First-principles data

| Compound | Space group | Case | Theory | Remark | Result |
|---|---|---|---|---|---|
| Ru$_{2}$Al$_{3}$ | I4/mmm, No. 139 | scandium diffusion via vacancies, substitutional on the Al site, paired with V_Al | PBEsol on r²SCAN geometries | not checked against measurements; an upper bound; activation energies built on it missed their lab check | migration barrier (within the (001) plane) 1.18 eV; upper bound on the migration barrier (in all three dimensions) 3.67 eV; top of the highest hop in which the guest moves (above the lowest guest-vacancy pair) 0.64 eV |
| SiMe3Cl adsorbed on bare Au(111) | - | coverage 0.86 per nm², intact | r²SCAN+rVV10 | this method missed its lab check; the real surface's reconstruction is left out | adsorption energy (negative if bound) -0.59 eV |
| SiH(NMe2)3 adsorbed on amorphous HfO2 with 6.7 F per nm² | - | associative (non-dissociative) adsorption at 0.84 nm⁻² | r²SCAN+rVV10 | one small patch, and a learned potential made the glass; the surface is metastable, as it has a lower form | shortest bond from adsorbate N to surface Hf 2.45 Å; largest change in Si-N bond length on adsorption 0.095 Å; largest change in C-N bond length on adsorption 0.051 Å; largest change in C-H bond length on adsorption -0.010 Å |
| bare Al(111) | - | ordered monolayer of the phosphonic acid C12H24F3O3P (R-PO(OH)2 → RPO3H* + ½ H2, R = 12,12,12-trifluorododecyl) | BEEF-vdW on rev-vdW-DF2 geometries | not checked against measurements; a thicker slab binds a little more weakly; a small difference, which magnifies errors | reaction energy per added molecule (on going from 3.63 to 4.15 per nm², negative if favourable) -2.8 eV; reaction energy per added molecule (on going from 4.15 to 4.84 per nm², negative if favourable) -1.2 eV |
| Rh | Fm$\bar{3}$m, No. 225 | [110] compression with full transverse and shear relaxation | PBEsol | past the first instability in r2SCAN | true compressive stress (at 22% compressive strain) 168.2 GPa |
| AlN | - | interstitial nitrogen paired with a scandium dopant on an aluminum site, global-minimum configuration found for each charge state | r2SCAN | not checked against measurements | transition level above valence band (0/-1) 2.04 eV; pressure coefficient of the transition level's height above the valence band (0/-1) 4 meV/GPa; pressure coefficient of the transition level's depth below the conduction band (0/-1) 38 meV/GPa |
| fluorinated α-Al$_{2}$O$_{3}$(0001) with 15.3 μ-F per nm², after adsorbing 2.9 HF/nm² | - | reaction HF(g) → HF(surface, split or whole), simulation cell with a 1.37 nm² cross-section parallel to the surface | r²SCAN+rVV10 | not checked against measurements; a rebuilt layer, which a real surface needn't reach | mean reaction energy (from zero up to this coverage) -0.74 eV; mean reaction energy (from 1.5 per nm² up to this coverage) -0.92 eV |
| amorphous oxide of Ga and Zn in the atomic ratio 1:1 | - | O atom (bonded to 1 Ga and 2 Zn; 3.44 Å from the defect) at an O vacancy (charge +2; the missing O was bonded to 2 Ga and 1 Zn; nearest metals Zn at 2.5 Å, Ga at 2.9 Å, Ga at 2.9 Å, Zn at 2.9 Å and Ga at 3.1 Å) | LAK on r²SCAN geometries | such values missed their lab check; a learned potential made the glass; includes a lasting rearrangement of the glass | quadrupole coupling C_Q of ¹⁷O 4.94 MHz |
| H_i near the SiO$_{2}$/GaN interfaces (polar faces of GaN) | - | 1.2 Å into the GaN from interface 1, the Ga face, (0001), of GaN against SiO2, bonded to 1 N at charge +1, bonded to 1 Ga at charge -1, Fermi level at the VBM of GaN, against H2 molecules | HSE06 | one site in one model; not checked against measurements | formation energy (charge +1) -1.20 eV |
| 4H-SiC | - | phosphorus dopant on a silicon site paired with a chlorine dopant on a carbon site, global-minimum configuration found for each charge state | HSE06 | not checked against measurements | transition level above the valence band top at a hydrostatic volume change of -1.5% (+1/0) 2.499 eV; transition level above the valence band top at a hydrostatic volume change of +1.5% (+1/0) 2.459 eV; transition level above the valence band top at -2% biaxial strain in the (001) plane (+1/0) 2.455 eV; transition level above the valence band top at -1% strain under uniaxial stress along [100] in the most favourable orientation (+1/0) 2.407 eV; transition level above the valence band top at +1% strain under uniaxial stress along [100] in the most favourable orientation (+1/0) 2.418 eV |
| amorphous Ga-Zn oxide (Ga:Zn = 2:1) | - | O atom (bonded to 2 Ga and 1 Zn; 3.72 Å from the defect) at an O vacancy holding two H (charge 0; as two H on metals; the missing O was bonded to 2 Ga and 2 Zn; nearest metals Zn at 1.7 Å, Ga at 2.0 Å, Ga at 2.2 Å, Zn at 2.4 Å and Zn at 3.5 Å) | LAK on r²SCAN geometries | such values missed their lab check; a learned potential made the glass | quadrupole coupling C_Q of ¹⁷O 6.21 MHz |
| In vacancy near the heterointerface of In$_{0.5}$Ga$_{0.5}$As grown pseudomorphically on InP(001) | - | In$_{0.5}$Ga$_{0.5}$As side of interface 1, depth 8.1 Å, 4 As first neighbours | r2SCAN | one site in one model; one charge is only metastable; the defect moves or rebonds away from this site; not converged with the cell's size; the same calculation in HSE06 missed its lab check | transition level above valence band of In0.5Ga0.5As (+3/+1) -0.19 eV; transition level above valence band of In0.5Ga0.5As (+2/+1) -0.39 eV; transition level above valence band of In0.5Ga0.5As (+1/0) 0.51 eV; transition level above valence band of In0.5Ga0.5As (+1/-2) 0.21 eV |